low-density amorphous InGaZnO₄ (4.75 g/cm³), Zn atom (bonded to 4 O; 3.73 Å from the defect) at an O vacancy (charge 0; the missing O was bonded to 2 Ga and 1 Zn; nearest metals Ga at 2.1 Å, Ga at 2.4 Å, Zn at 2.6 Å, In at 3.6 Å and In at 3.6 Å) by HSE06 on r²SCAN geometries (remark: such values missed their lab check; a learned potential made the glass) -> quadrupole coupling C_Q of ⁶⁷Zn -30.6 MHz